| compound | space group | system | theory | remark | result |
|---|---|---|---|---|---|
| Ta4N3 | I4/mmm | Na migration by the interstitial mechanism, vacancy-ordered rock-salt structure | DFT-r2SCAN | - | Bader charge of Na (in the lowest state) 0.66 e; magnetic moment of Na (in the lowest state) 0 μB; relaxation volume (in the lowest state) 14.0 Å³; shortest Na-Ta distance (in the lowest state) 2.25 Å; shortest Na-N distance (in the lowest state) 2.27 Å |
| amorphous In-Ga-Zn oxide (In:Ga:Zn = 3:1:2) | - | In atom (bonded to 6 O and 1 H; to 6 O without the defect; 2.07 Å from the defect) at an O vacancy holding two H (charge 0; as two H on metals; the missing O was bonded to 1 In and 2 Zn; nearest metals Zn at 2.0 Å, In at 2.0 Å, Zn at 2.3 Å, In at 3.2 Å and Ga at 3.5 Å) | DFT-r2SCAN | such values missed their lab check, which had only other elements; a learned potential made the glass | quadrupole coupling C_Q of ¹¹⁵In -280 MHz; field-gradient asymmetry η 0.64 |
| metastable RuAl(110)/O-terminated α-quartz SiO2(0001) coincidence interface with W substituting for Al | - | most open Al site substituted (one solute per 1.26 nm²), 10:6 commensurate cells, misorientation 0°, SiO2 strains 1.1% and -1% | DFT-r2SCAN | not checked against measurements; an idealized interface, with no sites tried inside the SiO2; the partner has distorted; the clean interface may be only metastable; may not be fully relaxed; the host has moments that may be an artifact; the interface was relaxed in a higher electronic state | segregation energy from a substitutional site in bulk RuAl (negative if bound) 0.86 eV |
| SiO2(101) (α-cristobalite, 4.9 single silanols/nm²) | - | gain peak (mostly the C-H stretch of CH3 bonded to N) in the infrared difference spectrum (after less before, reacting groups only, field normal to the surface, 20 cm-1 line width) of the step Zr-O-H* + Hf(NMe2)4 → Zr-O-Hf(NMe2)3* + HNMe2 (earlier: ZrCl4 binds at O-H and loses Cl as HCl, then H2O replaces the grafted group's Cl with OH, releasing HCl (three times)), A_cell = 1.6 nm² | r2SCAN+rVV10 | such values missed their lab check in r2SCAN+rVV10; the product may have lower forms | harmonic wavenumber 3011 cm-1 |
| alpha-Al2O3 | - | carbon–zinc defect pair (C_Al–Zn_Al), charge +3, spin 3/2, about C3 symmetry, nucleus: Al with 6 O at 1.81 to 1.98 Å, 1.94 Å from the atom with the most spin, mean of 3 alike | PBEsol on HSE06 geometries | a state with opposed spins is lower; the ground state is unsure; the isotropic part lacks core polarization | isotropic ²⁷Al hyperfine coupling a -5.14 MHz; axial ²⁷Al hyperfine coupling b (A∥ = a + 2b) 0.39 MHz |
| bare Cu(111) | - | one impact of a neutral 25 eV Kr atom, incident along the normal, on a line that passes 0.71 Å from Cu at the top and 1.90 Å from Cu at the top, slab at 0 K, depths below the host's highest atom, negative above it | r2SCAN molecular dynamics | one trajectory, not a mean | gain in potential energy (at 54.4 fs) 9.79 eV; gain in potential energy (at 95.3 fs) 12.89 eV; gain in potential energy (at 175.7 fs) 13.19 eV; gain in potential energy (at 247.4 fs) 7.54 eV; gain in potential energy (at 285.3 fs) 7.05 eV; gain in potential energy (at 355.7 fs) 6.12 eV |
| low-density a-InGaZnO4 model with ρ = 5.24 g·cm⁻³ | - | O atom (neighbours Ga at 1.95 Å (which has 5 O), In at 2.07 Å (5 O), In at 2.07 Å (6 O)), pristine, quenched model 6, 1 eV broadening, energies calibrated against the measured ZnO peak | r2SCAN with half a core hole | such values missed their lab check; a learned potential made the glass | onset of the O K-edge absorption (where the cross-section reaches 0.25 Mb) 531.38 eV; centroid of the O K-edge absorption (over 528 to 548 eV) 538.65 eV; peak energy of the O K-edge absorption (1st of 4 peaks) 533.3 eV; peak energy of the O K-edge absorption (2nd of 4 peaks) 535.2 eV; peak energy of the O K-edge absorption (3rd of 4 peaks) 537.5 eV; peak energy of the O K-edge absorption (4th of 4 peaks) 539.8 eV |
| W at the coincidence-site-lattice (CSL) interface of Cu(111) and trigonal Ta2N(0001) with Ta termination | - | Cu-site substitutional solute 1.0 Å off the interface plane, 1 solute per 0.72 nm², 13:9 surface-cell ratio, 13.9° in-plane rotation, Ta2N under -1.2% and -1.2% strain | DFT-r2SCAN | not checked against measurements; an idealized interface, with no sites tried inside the Ta2N | segregation energy from a substitutional site in bulk Cu (negative if bound) -0.96 eV |
| bare (111)-oriented palladium surface | - | ordered monolayer of the thiol C12H26S (R-SH → RS* + ½ H2, R = dodecyl), 5.09 molecules/nm², 1 per cell | optB88-vdW on rev-vdW-DF2 geometries | not checked against measurements; r2SCAN+rVV10's magnetism here may be an artefact | reaction energy per molecule (from the uncoated surface and the gas, negative if favourable) -2.66 eV |
| cubic RuSi | No. 221 | under (112)[11-1] shear, all other stress components relaxed | DFT-r2SCAN | - | strain energy (at 1.4% shear strain) 1.0 meV/atom; strain energy (at 3.5% shear strain) 6.1 meV/atom; strain energy (at 7% shear strain) 24.9 meV/atom; strain energy (at 10.5% shear strain) 55.5 meV/atom |
| distorted form of the adsorbate-free c-TaN(100) surface | - | C atom (bonded to H, 2 C and Mg, and to Ta of the surface; C-C 1.57 to 1.63 Å, C-Mg 2.20 Å, C-surface Ta 2.38 Å; one of 2 alike) of intact adsorbed MgCp2, areal coverage of 0.65 per square nanometer | r2SCAN+rVV10 | the thin slab distorts; the surface is metastable, as it has a lower form; partly dissociated, with a bond stretched by over 18% | bond length C-H 1.11 Å; height above the adsorbate-free surface's top heavy atom 1.6 Å |
| P substituting for Ni at the coincidence interface of Si-terminated NiSi2(111) with Ta-terminated WC-type TaN(0001) | - | substituting on the most compressed Ni site, one solute atom per 0.88 nm², matched at 7:12 surface cells, rotated by 10.9°, TaN strained by -1% and -1% | DFT-r2SCAN | not checked against measurements; an idealized interface, with no sites tried inside the TaN | segregation energy from a substitutional site in bulk NiSi2 (negative if bound) -0.34 eV |
| non-crystalline In–Ga–Zn oxide with [In]:[Ga]:[Zn] = 3:2:1 | - | In atom (bonded to 6 O; 3.75 Å from the defect) at an O vacancy (charge 0; the missing O was bonded to 1 In, 1 Ga and 1 Zn; nearest metals Zn at 1.6 Å, Ga at 1.6 Å, In at 2.2 Å, Ga at 3.2 Å and Ga at 3.7 Å) | DFT-r2SCAN | not checked against measurements; a learned potential made the glass; with the core hole its sign may differ | initial-state In 1s binding-energy shift (relative to its element's mean in the defect-free film) -0.20 eV; initial-state In 1s binding-energy shift (relative to the same atom without the defect) -0.34 eV |
| H_Mo in Mo3Si(110) (Si-terminated, site depth 4.1 Å) | - | H against the vacancy wall, formation of the vacancy counted | rev-vdW-DF2 | - | height of H above the clean surface's top atoms -4.66 Å; displacement of H from the lattice site 1.35 Å; distance from H to the nearest Mo 1.88 Å; Bader charge of H -0.34 e; largest displacement of a host atom 0.30 Å |
| OH/H-terminated Si(100)-(2×1) (one of each per dimer, all OH on the same side of the dimer row) | - | Ti atom (bonded to 4 Br, and to O of the surface) of intact adsorbed TiBr4, areal coverage of 0.85 per square nanometer | r2SCAN ΔSCF on r2SCAN+rVV10 geometries | its lab check passed, but had no case like this; the surface is metastable, as it has a lower form; its calibration, in a metal, may not carry over; less sure, as electrons probably drifted into a level that the hole pulls down; less sure for a transition metal in a compound | core-level Ti 2p3/2 binding energy (from the vacuum level of the adsorbate-free surface, calibrated to one measured line) 461.34 eV |
| cubic ordered In0.25Al0.75As | No. 215 | niobium dopant on an indium site (Nb_In), alloy with an ordered atomic arrangement | r2SCAN with HSE06 band edges | less sure for a partly filled d or f shell | transition level above valence band (+1/0) 0.70 eV; transition level below conduction band (+1/0) 1.45 eV |
| outward hopping of atomic fluorine at Si-terminated tetragonal MoSi2(112) | - | initial state: most stable site 2.15–4.3 Å deep, final state: most stable subsurface site down to 2.15 Å, moving atom: the most weakly adsorbed of 8 F per cell (9.7 nm⁻²), others remain adsorbed | rev-vdW-DF2 + harmonic transition-state theory | not checked against measurements; a whole plane shifted sideways, so it may depend on the slab's size; a lower route may have been missed | log10 of the rate constant in s⁻¹ (200 °C) 7.5; log10 of the rate constant in s⁻¹ (300 °C) 8.5; log10 of the rate constant in s⁻¹ (400 °C) 9.1 |
| cubic PdAl | No. 198 | aluminum interstitial (Al_i) | DFT-r2SCAN | this method missed its lab check on diffusion in compounds; its lowest form is Al on Pd's site plus Pd interstitial | saddle-point energy relative to the unreconstructed defect 0.13 eV |
| tetragonal SrTiO3 | No. 140 | tungsten dopant on a titanium site (W_Ti), +1 charge state, S = 1/2, symmetry close to C1 | DD-PBE0 on HSE06 geometries | some of the distortion may be the host's own | net spin on all the O atoms 0.11 electrons; net spin on all the Sr atoms 0.02 electrons; net spin on all the Ti atoms 0.51 electrons; net spin on all the W atoms 0.36 electrons |
| ordered Hf0.5Zr0.5O2 | No. 7 | magnesium–tungsten defect pair (Mg_Hf–W_Hf), polar orthorhombic phase, Hf and Zr in alternate (001) planes, charge -1, spin 1/2, about C1 symmetry, nucleus: O with 1 W at 1.95 Å, 1 Zr at 2.21 Å and 1 Hf at 2.24 Å, 1.95 Å from the atom with the most spin | r2SCAN on HSE06 geometries | in a test radical the isotropic part was over 25% off the all-electron value | isotropic ¹⁷O hyperfine coupling a -5.08 MHz; axial ¹⁷O hyperfine coupling b (A∥ = a + 2b) -8.56 MHz |
| amorphous In-Ga-Zn oxide (In:Ga:Zn = 3:1:1) | - | In atom (neighbours O at 2.11, 2.13, 2.14, 2.20, 2.22 and 2.41 Å; nearest metal Ga at 2.96 Å), defect-free, quenched sample 6 | LAK ΔSCF on r2SCAN geometries | not checked against measurements; a learned potential made the glass | core-level In 3d binding-energy shift (relative to its element's mean in the defect-free film) -0.01 eV |
| a-Al2O3/a-InGaZn4O7 stack | - | O atom (bonded to 2 Al at 1.77 to 1.82 Å and 1 In at 2.32 Å; bonded to the added In; 1.8 Å into the amorphous Al2O3 from the interface) at In on Al's site (charge 0; 2.1 Å into the amorphous Al2O3 from the interface) in a stack | PBEsol ΔSCF on HSE06 geometries | atoms' shifts narrowly missed their lab check; one small model of the interface | core-level O 1s binding-energy shift (relative to the mean line inside the amorphous Al2O3 without the defect) -0.03 eV; initial-state part of the O 1s shift (relative to the mean line inside the amorphous Al2O3 without the defect) 0.44 eV; final-state (screening) part of the O 1s shift (relative to the mean line inside the amorphous Al2O3 without the defect) -0.47 eV |
| amorphous form of Ga2O3 | - | O atom (bonded to 3 Ga; 2.69 Å from the defect) (the lower in coupling of 2 such) at an O vacancy (charge +2; the missing O was bonded to 3 Ga; nearest metals Ga at 1.9 Å, Ga at 2.4 Å, Ga at 2.7 Å, Ga at 3.0 Å and Ga at 3.2 Å) | HSE06 on r2SCAN geometries | such values missed their lab check; a learned potential made the glass | quadrupole coupling C_Q of ¹⁷O 5.60 MHz |
| Au_i in a-SiN:H ([H] = 20 at.%) | - | net charge +2, Fermi energy at midgap, cell average over ground-state sites | PBEsol on r2SCAN geometries | not checked against measurements; the glass is a bond-switching model; an electronic state is unsure; charge or spin leaves the guest in some cells; the guest binds to a flaw of the glass in some cells | solution energy (against bulk Au) 3.72 eV; solution energy (against a free Au atom) -0.02 eV |